Computed values

r2SCAN meta-GGA run on Y on AlAs(001) finished: interfacial energy γ = -2.19 J m⁻²